First-principles data

## SiO$_2$(101) surface (α-cristobalite) bearing 4.9 OH/nm² as single silanols, reaction O-Ni(C5H5)* + H2S → O-Ni(SH)* + CpH (co-reactant's ligand exchange; following O-H* + NiCp2 → O-Ni(C5H5)* + CpH; the grafted Ni is bonded to one O of the surface), periodic surface cell, 1.63 nm²
transition-state theory on HSE06-D3(BJ)//r2SCAN+rVV10 results
remark: r2SCAN+rVV10 missed its lab check on barriers; a spin crossing wasn't calculated
log10 of the rate of crossing the barrier in s⁻¹ (from the gas at 1 Torr, per free site, 100 °C): -12.7
log10 of the rate of crossing the barrier in s⁻¹ (from the gas at 1 Torr, per free site, 200 °C): -9.7
log10 of the rate of crossing the barrier in s⁻¹ (from the gas at 1 Torr, per free site, 300 °C): -7.8
log10 of the rate of crossing the barrier in s⁻¹ (from the gas at 1 Torr, per free site, 400 °C): -6.4

## Mo(110) with O chemisorbed in threefold hollow sites at θ_O = 0.5 ML, (2×1), etch step *Mo + *OH + HBr(g) → *Mo-Br + H2O(g) (HBr turning OH into H2O; once the site has reacted with 1 HBr), 1.12 nm^2 surface supercell
RPBE//r2SCAN+rVV10 results
remark: not checked against measurements; other bonds change too
reaction energy (from the separated reactants to the separated products, at the best site found): -0.88 eV

## HfO$_2$($\bar{1}$11) (monoclinic, clean surface), Cl atom (bonded to Hf of the surface) of reacted NbCl5 (split into Cl4Nb (on Hf and O) and Cl (on Hf)), surface coverage 0.76 nm⁻²
r2SCAN ΔSCF on r2SCAN+rVV10 geometries results
remark: its lab check passed, but had no case like this; other products may be lower
core-level Cl 2p3/2 binding energy (from the vacuum level of the adsorbate-free surface, calibrated to one measured line): 202.64 eV

## amorphous indium gallium oxide with an atomic In:Ga ratio of 1:5, O atom (neighbours Ga at 1.85 Å (which has 4 O), Ga at 1.90 Å (5 O), In at 2.10 Å (6 O); 2.37 Å from the defect) at an O vacancy (charge +2; the missing O was bonded to 1 In and 2 Ga; nearest metals In at 2.3 Å, Ga at 2.5 Å, Ga at 2.9 Å, Ga at 3.1 Å and Ga at 3.3 Å), smeared by 1 eV, energy axis anchored to the peak position measured for ZnO
r2SCAN with half a core hole results
remark: such values missed their lab check; a learned potential made the glass; includes a lasting rearrangement of the glass
peak energy of the O K-edge absorption (5th of 5 peaks): 542.9 eV

## wurtzite BeO (P63mc), interstitial H next to interstitial H, charge 0, C3v symmetry, local vibrational mode: the highest of 3, mainly a stretch of H-H
r2SCAN results
isotope shift of the harmonic wavenumber (D in place of H at both of the defect's H): -1418.1 cm-1
harmonic H/D wavenumber ratio (D in place of H at both of the defect's H): 1.413

## hydroxylated α-Al2O3(0001), with 15.3 bridging OH per nm², C atom (in a molecule with no bond to the surface; bonded to H, C and 2 Co) of intact adsorbed dicobalt hexacarbonyl tert-butylacetylene, coverage 0.73 per nm²
HSE06 ΔSCF on r2SCAN+rVV10 geometries results
remark: its lab check passed, but had no case like this
core-level C 1s binding energy (from the vacuum level of the adsorbate-free surface, calibrated to one measured line): 288.94 eV

## dissociation of adsorbed Al(CH$_3$)$_3$ into adsorbed Al(CH$_3$)$_2$ and CH$_3$ on the Al/Co-terminated CoAl(110) surface already bearing 6.6 CH$_3$ per nm², cell cross-section 0.91 nm^2
RPBE//rev-vdW-DF2 results
remark: the layer rearranges into a higher form than its reference, and a lower one may exist; only an estimate, as no saddle converged; DFT didn't follow the whole path; the reactant is unbound in this method, so this means little
activation barrier from the adsorbed reactant: 3.05 eV

## added oxygen atom in amorphous TaC, mean over configurations, site fraction ½ on the most stable site, ideal triplet O$_2$ gas reservoir
RPBE on rescaled r2SCAN geometries results
remark: not checked against measurements; the glass itself settled at a site, which makes this unsure; a most stable site has a host atom moved to another place, and a lower one may have been missed; a site's energy may be too low, if the glass itself settled; a learned potential made the glass
log10 of the gas pressure in bar (25 °C): -102.7
log10 of the gas pressure in bar (100 °C): -80.2
log10 of the gas pressure in bar (400 °C): -40.4